DFT results

MgNb$_2$Ru$_3$ in P4/mmm by PBEsol (remark: doubtful: the average over energy may be far from the value at the Fermi level itself, and can even change the other way) → average DOS within approximately ±0.2 eV of the Fermi level 0.422 states/eV per atom
WS2 in R-3m by rVV10 → average DOS within approximately ±0.2 eV of the Fermi level 0.408 states/eV per atom, mean magnitude of the group velocity on the Fermi surface 4.352 10⁵ m/s
1T-silicon ditelluride in P$\bar{3}$m1, (0001) in-plane biaxial strain of -1.2% by r²SCAN+rVV10 (remark: doubtful) → average DOS within approximately ±0.2 eV of the Fermi level 0.393 states/eV per atom, mean magnitude of the group velocity on the Fermi surface 5.664 10⁵ m/s
AuGeAs$_2$ in C2/m, at p = 10 GPa by HSE06 → average DOS within approximately ±0.2 eV of the Fermi level 0.266 states/eV per atom, mean magnitude of the group velocity on the Fermi surface 10.65 10⁵ m/s